DFT results

| Formula | Case | Theory | Remark | Result |
|---|---|---|---|---|
| bare Cu(111) | reaction CHO2* + H2O → HCOOH + OH* at a full inhibitor layer of HCOOH (bound by HCOOH → CHO2* + ½ H2; 6.7 per nm²), 1.48 nm² cell, gas at 10 Pa | transition-state theory on optB88-vdW//r2SCAN+rVV10 | r2SCAN+rVV10 missed its lab check on layers' densities and losses | log10 of the reverse rate constant in s⁻¹ (250 °C) 12.9; log10 of the reaction probability per collision (250 °C) -1.9 |
| amorphous Si3N4, surface groups: 4.3 NH2/nm² + 4.3 NH/nm² | reaction N-H* + SiMe3Cl → N-SiMe3* + HCl (SiMe3Cl = chlorotrimethylsilane), A = 1.16 nm², P = 10 Pa | transition-state theory on rev-vdW-DF2//r2SCAN+rVV10 | this method missed its lab check on sticking probabilities; its edge-sharing tetrahedra may be unusually reactive; one patch of a glass that a learned potential made; the adsorbed by-product has given its proton to another atom; the slab has a lower form | log10 of the reverse rate constant in s⁻¹ (250 °C) 1.8 |
| bare TiN(100) | reaction MoCl5 → MoCl4* + Cl* at a full inhibitor layer of 1-hexyne (bound by BuCCH → C6H9* + ½ H2; 5.6 per nm²), 1.78 nm² cell, gas at 10 Pa | transition-state theory on optB88-vdW//r2SCAN+rVV10 | not checked against measurements; from a constrained structure, not a true saddle; the inhibitors move aside, over an unknown barrier; the rate leaves out the wait in a deeper state, so may be far too fast; the top may be a constrained point on the way into the layer; with estimated vibrations | log10 of the reverse rate constant in s⁻¹ (400 °C) -6.2; log10 of the reaction probability per collision (400 °C) -5.4 |
| a-HfO2 with a surface OH coverage of 6.7 per nm² | reaction [C5H9O2]* + Hf(NMe2)4 → NMe2* + [C5H9O2]Hf(NMe2)3* (Hf(NMe2)4 = tetrakis(dimethylamido)hafnium) at a full inhibitor layer of pivalic acid (bound by tBuCOOH + OH* → C5H9O2* + H2O; 3.3 per nm²), A = 1.19 nm², P = 10 Pa | transition-state theory on r2SCAN+rVV10 | not checked against measurements; a chelated product may be lower; a higher saddle may lie on the way; a product has no bond to the surface, and might desorb; an unconfirmed saddle; one patch of a glass that a learned potential made; with estimated vibrations | log10 of the reverse rate constant in s⁻¹ (250 °C) 4.6 |
| a-Al2O3 with a surface OH coverage of 7.2 per nm² | reaction O-H* + SiH3(nBu) → O-SiH2(nBu)* + H2 (SiH3(nBu) = butylsilane), A = 1.11 nm², P = 10 Pa | transition-state theory on r2SCAN+rVV10 | this method missed its lab check on sticking probabilities; a higher saddle may lie on the way; one patch of a glass that a learned potential made; the slab has a lower form | log10 of the reverse rate constant in s⁻¹ (250 °C) -1.7; log10 of the reaction probability per collision (250 °C) -6.8 |
| W(110) (clean surface) | reaction SiH3(NSi2H6) → SiH2(NSi2H6)* + H*, A = 1.13 nm², P = 10 Pa | transition-state theory on rev-vdW-DF2//r2SCAN+rVV10 | this method missed its lab check on sticking probabilities | log10 of the reverse rate constant in s⁻¹ (250 °C) 9.6; log10 of the reaction probability per collision (250 °C) 0.0 |
| Cu2O(100) with 5.6×10¹⁴ cm⁻² bridging OH (copper native oxide model) | reaction HfI4 → HfI3* + I* (with one of the surface's OH pulled off it and onto the Hf in the product's settled form), A = 1.43 nm², P = 10 Pa | transition-state theory on optB88-vdW//r2SCAN+rVV10 | r2SCAN+rVV10 missed its lab check on sticking probabilities; a lower path may exist; the saddle covers only part of the step | log10 of the reverse rate constant in s⁻¹ (250 °C) 0.4; log10 of the reaction probability per collision (250 °C) 0.0 |
| Ru(0001) (clean surface) | reaction HfCl4 → HfCl3* + Cl* at a full inhibitor layer of butanoic acid (bound by nPrCOOH → C4H7O2* + ½ H2; 6.3 per nm²), less one molecule per cell,, A = 1.57 nm², P = 10 Pa | transition-state theory on r2SCAN+rVV10 | not checked against measurements; from a constrained structure, not a true saddle; includes a rearrangement of the surface; the inhibitors move aside, over an unknown barrier; the top may be a constrained point on the way into the layer; with estimated vibrations | log10 of the reverse rate constant in s⁻¹ (250 °C) -10.2 |
| bare Mo(110) | reaction MoO2Cl2 → MoO2Cl* + Cl* at a full inhibitor layer of 3-hexyne (bound by hexyne → C6H9* + ½ H2; 3.3 per nm²), 1.54 nm² cell, gas at 10 Pa | transition-state theory on optB88-vdW//r2SCAN+rVV10 | not checked against measurements; from a constrained structure, not a true saddle; the top may be a constrained point on the way into the layer; with estimated vibrations | log10 of the reverse rate constant in s⁻¹ (400 °C) -3.3; log10 of the reaction probability per collision (400 °C) -5.2 |
| a-Si2N2O with NH2, OH and NH surface densities of 1.7, 3.4 and 3.4 nm⁻² | reaction N-H* + BCl3 → N-BCl2* + HCl, A = 1.18 nm², P = 10 Pa | transition-state theory on HSE06-D3(BJ)//r2SCAN+rVV10 | r2SCAN+rVV10 missed its lab check on sticking probabilities; its edge-sharing tetrahedra may be unusually reactive; one patch of a glass that a learned potential made; the adsorbed by-product has given its proton to another atom; the slab has a lower form; with estimated vibrations | log10 of the reverse rate constant in s⁻¹ (250 °C) 10.5 |
| a-SiO2 with a surface OH coverage of 4.1 per nm² | reaction [C4H9O3P]H* + Hf(NMe2)4 → [C4H9O3P]Hf(NMe2)3* + HNMe2 (Hf(NMe2)4 = tetrakis(dimethylamido)hafnium) at a full inhibitor layer of butylphosphonic acid (bound by BuPO3H2 + OH* → PC4H10O3* + H2O; 3.4 per nm²), A = 1.45 nm², P = 10 Pa | transition-state theory on optB88-vdW//r2SCAN+rVV10 | not checked against measurements; a chelated product may be lower; from a constrained structure, not a true saddle; one patch of a glass that a learned potential made; the slab has a lower form; the top may be a constrained point on the way into the layer; with estimated vibrations | log10 of the reverse rate constant in s⁻¹ (250 °C) -5.7 |
| 2×1 reconstruction of the Si0.5Ge0.5 (100) surface terminated with one chlorine per dimerized atom | reaction BCl3 → BCl2* + Cl* (with further changes of bonds, opening one of the surface's Si-Ge bonds), A = 1.22 nm², P = 10 Pa | transition-state theory on r2SCAN+rVV10 | this method missed its lab check on sticking probabilities; one random arrangement of the alloy; other bonds change too | log10 of the reverse rate constant in s⁻¹ (250 °C) 5.9 |